First-principles data

## amorphous SiO2 dried to 1.4 free OH per nm², with strained Si atoms exposed, reaction BuSH → SBu* + H* (by S-H scission, opening one of the surface's Si-O bonds; BuSH = butanethiol), at a gas pressure of 10 Pa, in a 1.45 nm² simulation cell
transition-state theory on HSE06-D3(BJ)//r2SCAN+rVV10 results
remark: r2SCAN+rVV10 missed its lab check on sticking probabilities; one patch of a glass that a learned potential made; the product can fall back, so it assumes a further step that takes 1 s; the slab has a lower form
log10(net TOF / s⁻¹) at 150 °C, without competing reactions: 4.4
log10(net TOF / s⁻¹) at 250 °C, without competing reactions: 4.3
log10(net TOF / s⁻¹) at 350 °C, without competing reactions: 2.1
log10(net TOF / s⁻¹) at 450 °C, without competing reactions: -0.1

## amorphous Si3N4 with surface densities of 4.3 NH2 and 4.3 NH per nm², reaction N-H* + SiPh(OMe)3 → N-SiPh(OMe)2* + MeOH (SiPh(OMe)3 = trimethoxy(phenyl)silane), at a gas pressure of 10 Pa, in a 1.16 nm² simulation cell
transition-state theory on optB88-vdW//r2SCAN+rVV10 results
remark: r2SCAN+rVV10 missed its lab check on sticking probabilities; its edge-sharing tetrahedra may be unusually reactive; one patch of a glass that a learned potential made; the adsorbed and transition states count from slightly different forms of the surface; the slab has a lower form
log10(net TOF / s⁻¹) at 150 °C, without competing reactions: -5.5
log10(net TOF / s⁻¹) at 250 °C, without competing reactions: -5.2
log10(net TOF / s⁻¹) at 350 °C, without competing reactions: -4.9
log10(net TOF / s⁻¹) at 450 °C, without competing reactions: -4.7

## amorphous Al2O3 surface with an OH density of 7.2 nm⁻², reaction C3H9Si* + H2 → C3H10Si + H* at a full inhibitor layer of chlorotrimethylsilane (bound by SiMe3Cl + H* → SiC3H9* + HCl; 2.7 per nm²), at a gas pressure of 10 Pa, in a 1.11 nm² simulation cell
transition-state theory on ωB97M-V//r2SCAN+rVV10 results
remark: r2SCAN+rVV10 missed its lab check on layers' densities and losses; one patch of a glass that a learned potential made; the slab has a lower form; with estimated vibrations
log10(net TOF / s⁻¹) at 150 °C, without competing reactions: -26.6
log10(net TOF / s⁻¹) at 250 °C, without competing reactions: -21.0
log10(net TOF / s⁻¹) at 350 °C, without competing reactions: -17.3
log10(net TOF / s⁻¹) at 450 °C, without competing reactions: -14.5

## bare W(110) slab, reaction Mo(NtBu)2(NMe2)2 → Mo(NtBu)2(NMe2)* + NMe2* (Mo(NtBu)2(NMe2)2 = bis(tert-butylimido)bis(dimethylamido)molybdenum) at a full inhibitor layer of (dimethylamino)trimethylsilane (bound by SiMe3(NMe2) → SiC5H14N* + ½ H2; 2.0 per nm²), at a gas pressure of 10 Pa, in a 1.48 nm² simulation cell
transition-state theory on r2SCAN+rVV10 results
remark: not checked against measurements; a product has no bond to the surface, and might desorb; an unconfirmed saddle; the inhibitors move aside, over an unknown barrier; with estimated vibrations
log10(net TOF / s⁻¹) at 150 °C, without competing reactions: -28.9
log10(net TOF / s⁻¹) at 250 °C, without competing reactions: -24.6
log10(net TOF / s⁻¹) at 350 °C, without competing reactions: -21.7

## bare Ru(0001) slab, reaction C6H18NSi2* + H2O → SiMe3(NHSiMe3) + OH* at a full inhibitor layer of hexamethyldisilazane (bound by SiMe3(NHSiMe3) → Si2C6H18N* + ½ H2; 1.9 per nm²), at a gas pressure of 10 Pa, in a 1.57 nm² simulation cell
transition-state theory on rev-vdW-DF2//r2SCAN+rVV10 results
remark: r2SCAN+rVV10 missed its lab check on layers' densities and losses; the loss may only thin the layer
log10(net TOF / s⁻¹) at 150 °C, without competing reactions: -2.8
log10(net TOF / s⁻¹) at 250 °C, without competing reactions: -2.1
log10(net TOF / s⁻¹) at 350 °C, without competing reactions: -1.5
log10(net TOF / s⁻¹) at 450 °C, without competing reactions: -1.1

## amorphous TiO2 surface with an OH density of 4.1 nm⁻², reaction O-H* + MoO2Cl2 → O-MoO2Cl* + HCl at a full inhibitor layer of ethanol (bound by EtOH + OH* → C2H5O* + H2O; 4.1 per nm²), less one molecule per cell,, at a gas pressure of 10 Pa, in a 1.46 nm² simulation cell
transition-state theory on r2SCAN+rVV10 results
remark: not checked against measurements; from a constrained structure, not a true saddle; one patch of a glass that a learned potential made; the products lie above the transition state; with estimated vibrations
log10(net TOF / s⁻¹) at 250 °C, without competing reactions: -0.5
log10(net TOF / s⁻¹) at 400 °C, without competing reactions: 0.6
log10(net TOF / s⁻¹) at 550 °C, without competing reactions: 0.7

## clean TiN(100), reaction [C6H4N3]* + MoO2Cl2 → Cl* + [C6H4N3]MoO2Cl* at a full inhibitor layer of benzotriazole (bound by benzotriazole → C6H4N3* + ½ H2; 5.0 per nm²), less one molecule per cell,, at a gas pressure of 10 Pa, in a 1.78 nm² simulation cell
transition-state theory on r2SCAN+rVV10 results
remark: not checked against measurements; an unconfirmed saddle; its electronic state is in doubt; the product can fall back, so it assumes a further step that takes 1 s; with estimated vibrations
log10(net TOF / s⁻¹) at 250 °C, without competing reactions: -11.7
log10(net TOF / s⁻¹) at 400 °C, without competing reactions: -11.8
log10(net TOF / s⁻¹) at 550 °C, without competing reactions: -12.4

## bare Mo(110), reaction [C4H9S]* + GaCl3 → Cl* + [C4H9S]GaCl2* at a full inhibitor layer of butanethiol (bound by BuSH → C4H9S* + ½ H2; 5.9 per nm²), 1.54 nm² cell, gas at 10 Pa
transition-state theory on r2SCAN+rVV10 results
remark: not checked against measurements; from a constrained structure, not a true saddle; the top may be a constrained point on the way into the layer; with estimated vibrations
log10(net TOF / s⁻¹) at 150 °C, without competing reactions: -16.6
log10(net TOF / s⁻¹) at 250 °C, without competing reactions: -13.5
log10(net TOF / s⁻¹) at 350 °C, without competing reactions: -11.3

## amorphous HfO2 surface with an OH density of 6.7 nm⁻², reaction O-H* + SiMe3Cl → O-SiMe3* + HCl (SiMe3Cl = chlorotrimethylsilane), at a gas pressure of 10 Pa, in a 1.19 nm² simulation cell
transition-state theory on ωB97M-V//r2SCAN+rVV10 results
remark: r2SCAN+rVV10 missed its lab check on sticking probabilities; a lower path may exist; one patch of a glass that a learned potential made; the adsorbed product is no minimum
log10(net TOF / s⁻¹) at 150 °C, without competing reactions: -1.5
log10(net TOF / s⁻¹) at 250 °C, without competing reactions: -1.3
log10(net TOF / s⁻¹) at 350 °C, without competing reactions: -1.1
log10(net TOF / s⁻¹) at 450 °C, without competing reactions: -0.9